Simulation summary

neutral Sc atom interacting with a neutral Ir atom in vacuum, lowest-energy electronic solution found
functional: scalar-relativistic r2SCAN
HOMO level at 1.3 Å separation: -3.49 eV
HOMO level at 1.4 Å separation: -3.60 eV
HOMO level at 1.5 Å separation: -3.78 eV
HOMO level at 1.6 Å separation: -4.00 eV
HOMO level at 1.8 Å separation: -4.50 eV

clean (110) surface of tungsten, C atom (bonded to H and 2 C, and to W of the surface; one of 3 alike) of intact adsorbed aniline, 0.88 nm⁻² coverage
functional: r2SCAN ΔSCF on r2SCAN+rVV10 geometries
remark: not checked against measurements
shift in carbon 1s binding energy, after addition of the substrate's work function before adsorption, from that of carbon bonded to H and 2 C in aniline vapour (1.39 and 1.40 Å from its non-hydrogen neighbours): -0.76 eV
initial-state part of the C 1s shift (relative to C bonded to H and 2 C in gaseous aniline, 1.39 and 1.40 Å from its heavy neighbours, after adding the adsorbate-free surface's work function): 1.85 eV
final-state (screening) part of the C 1s shift (relative to C bonded to H and 2 C in gaseous aniline, 1.39 and 1.40 Å from its heavy neighbours, after adding the adsorbate-free surface's work function): -2.61 eV

amorphous InGaZnO4 of low density (4.75 g/cm³), O atom (bonded to 1 In, 1 Ga and 1 Zn at 1.78 to 2.14 Å), defect-free, quenched sample 5
functional: r2SCAN meta-GGA
remark: such values missed their lab check; a learned potential made the glass; the sign means little, as η is near 1
¹⁷O quadrupole coupling C_Q (eQV_zz/h): 3.76 MHz
asymmetry parameter η of the electric field gradient tensor: 0.95

Ni (space group Fm-3m), tensile loading in the [110] direction, uniaxial stress state
functional: DFT (PBEsol)
volumetric strain at a tensile strain of 10%: 2.6 %
volumetric strain at a tensile strain of 12.5%: 2.5 %

gaseous NbI5, at 10 Pa with 100 Pa N₂ as the bath gas
functional: ωB97M(2)//PBE0-D3(BJ)
remark: not checked against measurements
log10 of the equilibrium share of formula units existing as monomer at 100 °C: 0.0
log10 of the equilibrium share of formula units existing as monomer at 200 °C: 0.0
log10 of the equilibrium share of formula units existing as monomer at 300 °C: 0.0
log10 of the equilibrium share of formula units existing as monomer at 400 °C: 0.0

gas-phase negative ion formation via e⁻ + BCl₂Br → BCl₂ + Br⁻
functional: r2SCAN-D4//ωB97X-D3(BJ)
remark: not checked against measurements
thermochemical threshold at 0 K: 0.84 eV

SiHF* → SiH* + F* on Rh(211)
functional: harmonic transition-state theory on optB88-vdW//rev-vdW-DF2
remark: the same calculation in rev-vdW-DF2 missed its lab check on barriers
base-10 logarithm of the forward reaction rate constant in s⁻¹ at 200 °C: 2.0
base-10 logarithm of the forward reaction rate constant in s⁻¹ at 300 °C: 3.9
base-10 logarithm of the forward reaction rate constant in s⁻¹ at 400 °C: 5.3
log10 kb (s⁻¹ per site, unit coverages) at 300 °C: 5.0

CH₃NH₂* → CH₃NH* + H* on Co(0001)
functional: harmonic transition-state theory on r2SCAN+rVV10//rev-vdW-DF2
remark: the same calculation in rev-vdW-DF2 missed its lab check on barriers
base-10 logarithm of the forward reaction rate constant in s⁻¹ at 200 °C: 2.9
base-10 logarithm of the forward reaction rate constant in s⁻¹ at 300 °C: 4.7
base-10 logarithm of the forward reaction rate constant in s⁻¹ at 400 °C: 5.9
log10 kb (s⁻¹ per site, unit coverages) at 300 °C: 2.5
log10 of the reaction probability per incident gas molecule at 300 °C: -2.3

a-Si₃N₄ with 4.3 NH₂/nm² and 4.3 NH/nm², tricarbonyl(trimethylenemethane)ruthenium adsorbed on a full inhibitor layer of trichloro(propyl)silane (bound by Si(nPr)Cl3 + H* → SiC3H7Cl2* + HCl; 2.6 per nm²), slab cell with a surface area of 1.16 nm²
functional: rev-vdW-DF2//r2SCAN+rVV10
remark: not checked against measurements; one patch of a glass that a learned potential made; the slab has a lower form
E_ads of the molecule (negative = bound): -0.55 eV

bare copper(111), (cyclopentadienyl)tris(dimethylamido)hafnium adsorbed on a full inhibitor layer of CF3COOH (bound by CF3COOH → C2O2F3* + ½ H2; 6.1 per nm²), A = 1.48 nm², P = 10 Pa
functional: transition-state theory on rev-vdW-DF2//r2SCAN+rVV10
remark: not checked against measurements; the adsorbed precursor is ionized, so this holds only at about one per cell; with estimated vibrations
log10 θeq of the intact molecule at 250 °C, neglecting reactions: -6.6

pristine tetragonal SrTiO₃(001) with SrO termination, etch step COF2(g) → COF (on 1 O and 2 Sr) + F (on 3 Sr and 1 Ti) (COF2 breaking its C-F bond), A = 1.21 nm² per surface cell
functional: HSE06-D3(BJ)//r2SCAN+rVV10
remark: not checked against measurements
ΔE from the separated reactants to the product: -3.94 eV

α-quartz SiO₂, As-Ge pair (As_Si–Ge_Si), charge +1, atom: As with 4 O at 1.68 Å, part of the defect
functional: r2SCAN meta-GGA
ground-state q_Bader(As): 2.83 e

indium zinc oxide (amorphous, 1 In per 5 Zn), O atom (bonded to 1 In and 2 Zn at 1.92 to 2.12 Å), undefected host, quenched structure no. 1
functional: LAK on r2SCAN geometries
remark: such values missed their lab check; a learned potential made the glass
¹⁷O quadrupole coupling C_Q (eQV_zz/h): 3.35 MHz

YRu₂Ge₂ (space group I4/mmm), crystal structure from r2SCAN
functional: HSE06 + Boltzmann transport with a constant mean free path
remark: the same calculation in r2SCAN missed its lab check
295 K Hall concentration (unsigned, from the mean Hall coefficient): 3.66 ×10²² cm⁻³
μH/λ at 295 K (mean free path λ in nm): 1.08 cm²/Vs

the reaction cyclo[BBB]* → BBB* on Mo(110)
functional: r2SCAN+rVV10//rev-vdW-DF2
remark: the same calculation in rev-vdW-DF2 missed its lab check
forward activation barrier from the adsorbed reactant: 0.11 eV

loss of one Cl atom from adsorbed AlH(CH₃)Cl to the surface, forming AlH(CH₃)* and Cl*, on Al-terminated RuAl(100)
functional: harmonic transition-state theory on RPBE//rev-vdW-DF2
base-10 logarithm of the forward reaction rate constant in s⁻¹ at 200 °C: 7.1
base-10 logarithm of the forward reaction rate constant in s⁻¹ at 300 °C: 8.2
base-10 logarithm of the forward reaction rate constant in s⁻¹ at 400 °C: 8.9
log10 kb (s⁻¹ per site, unit coverages) at 300 °C: 11.0
log10 of the reaction probability per incident gas molecule at 300 °C: 0.0

gas-phase DEA pathway of HfF(OH)₃ with HfF(OH)₂⁻ as the ionic fragment and OH as the neutral fragment
functional: CCSD(T)//ωB97X-D3(BJ)
remark: not checked against measurements
thermochemical threshold at 0 K: 4.94 eV

amorphous multicomponent oxide with In, Ga and Zn cations in a mole ratio of 1:1:2, Ga atom (bonded to 4 O at 1.83 to 1.85 Å), undefected host, quenched structure no. 1
functional: HSE06 on r2SCAN geometries
remark: such values missed their lab check; a learned potential made the glass; the sign means little, as η is near 1
⁷¹Ga QCC (C_Q): 5.1 MHz

OH- and H-covered (10-10) face of GaN (one OH on each topmost gallium, one H on each topmost nitrogen), etch step *Ga + *NH2 + HF(g) → *Ga-F + NH3(g) (HF turning NH2 into NH3; once the site has reacted with 1 HF), 0.99 nm² slab model
functional: RPBE//r2SCAN+rVV10
remark: not checked against measurements
adsorption energy ΔE_ads of the unreacted species (more negative = more strongly bound): -0.27 eV
E_rxn (non-interacting products minus non-interacting reactants): -0.40 eV
net energy change from separated reactants to separated products at the best site located: -0.93 eV
energy of the adsorbed products relative to the separated reactants: 0.04 eV

α-In2Se3-type monolayer of Ga2Se3 in its polar form, the polar form is taken with its fourfold metal below and sixfold above, in an applied vertical field D/ε0, positive upward, atoms held fixed, steps are vacuum above minus below, without the applied field's own drop
functional: r2SCAN+rVV10
remark: not checked against measurements
electrostatic potential step Δφ at 2 V/nm: 330.6 mV

hydroxylated monoclinic HfO2(-111), with 2.3 terminal OH and 2.3 bridging OH per nm², C atom (in C3H7Cl2Si; bonded to 3 H and C) of reacted Si(nPr)Cl3 (split into C3H7Cl2Si (on Hf and O) and Cl (on Hf)), coverage 0.76 per nm²
functional: PBEsol ΔSCF on r2SCAN+rVV10 geometries
remark: not checked against measurements; other products may be lower
core-level C 1s binding-energy shift (relative to C bonded to 3 H and C in gaseous Si(nPr)Cl3): -1.30 eV

gaseous SiBr(NMe2)3, name: bromotris(dimethylamino)silane
functional: ωB97X-D3(BJ)
zero-point vibrational energy (ZPVE): 6.860 eV

amorphous multicomponent oxide with In, Ga and Zn cations in a mole ratio of 2:1:3, hydroxyl's O at interstitial H (charge +1)
functional: LAK ΔSCF on r2SCAN geometries
remark: a learned potential made the glass; without the cell's charged background, about 0.2 eV higher per unit of positive charge; some sites include a lasting rearrangement of the glass
O 1s core-level shift (CLS) averaged over 8 sites and referenced to the mean O binding energy in the defect-free film: 1.48 eV
O 1s binding energy minus its mean over O atoms in the defect-free film, lowest of 8 sites: 0.99 eV
O 1s chemical shift with respect to the average O 1s binding energy in the defect-free film, highest of 8 sites: 2.39 eV

free-standing ZrO₂ slab (parent phase: polar orthorhombic Pca21, orientation: (001), cation layers: 6), polar axis c, with 1 × (O²⁻ added on the positive face and O²⁻ taken off on the negative face) per 27 Å² cell, faces named by its polarization as cut
functional: HSE06 on r2SCAN+rVV10 geometries
remark: not checked against measurements
parent bulk phase energy with the monoclinic (P21/c) bulk set to zero: 62.7 meV per cation

breakup of the free negative ion TaF₄Cl⁻ into TaF₃Cl and F⁻ fragments
functional: ωB97M-V//ωB97X-D3(BJ)
remark: not checked against measurements
energy change on dissociation at 0 K: 4.08 eV

gas-phase ion-pair formation e⁻ + GaMe2F → GaMeF⁺ + CH3⁻ + e⁻
functional: PBE0-D3(BJ)//ωB97X-D3(BJ)
remark: not checked against measurements
thermochemical threshold at 0 K: 10.48 eV

Sr₂TiO₄ in the Ruddlesden-Popper structure with 1 substitutional Hf on the Ti sublattice per 4-formula-unit cell, zero-stress P4/m geometry, axes as in the high-symmetry RP parent cell, a ≤ b
functional: DFT (PBEsol)
remark: the same calculation in r2SCAN+rVV10 missed its lab check
soft-mode frequency along the a axis: 60 cm^-1
wavenumber of the soft transverse optical phonon polarised along b: 60 cm^-1
soft-mode frequency along the c axis: 206 cm^-1
soft-mode share of the a-axis lattice permittivity: 0.24
Δε_soft/ε_ion along b: 0.24
c-axis soft-mode contribution normalized to the c-axis ionic dielectric constant: 0.18

the gas-phase dissociation SnH(OMe)3 → SnH(OMe)2 + OCH3
functional: r2SCAN-D4//ωB97X-D3(BJ)
remark: not checked against measurements
bond dissociation energy at 0 K: 2.95 eV

TiN (space group Fm-3m), constant hydrostatic P = 4 GPa, tension ∥ [111], other σij relaxed, σ and ε referenced to the state under P alone
functional: r2SCAN meta-GGA
true stress σ at a tensile strain of 15%: 62.7 GPa

Zr-doped ZnO (P63mc, 2.78% of Zn sites substituted, 1.2×10²¹ cm⁻³), neutral dopants arranged periodically, fixed undoped r2SCAN cell, without spin-orbit interaction
functional: r2SCAN meta-GGA
remark: not checked against measurements
Fermi level position with respect to the conduction band edge (EF − Ec): 1.635 eV

AlCl₂I(a) → AlCl₂(a) + I(a) on the Al-terminated (001) face of θ-CuAl₂
functional: rev-vdW-DF2
length of the breaking Al-I bond in the transition state: 3.28 Å
ν‡ (magnitude of the imaginary frequency, fixed slab): 19 cm^-1
net Bader charge on the adsorbate in the activated complex: -1.16 e
ZPE correction to the forward barrier: -0.01 eV

otherwise H-passivated (110) surface of Si, band of the Si-H stretch of SiH bonded to three Si (2 modes per cell) at the reacting site after the step SiH3CH3(g) → SiH2CH3* + H* (at two bonded surface atoms (bare Si and bare Si)), A_cell = 1.3 nm²
functional: r2SCAN+rVV10
remark: the product may have lower forms
intensity-weighted ⟨ν̃_harm⟩: 2138 cm^-1
Morse-estimated fundamental ν01: 2058 cm^-1
ω_harm (D in place of H): 1538 cm^-1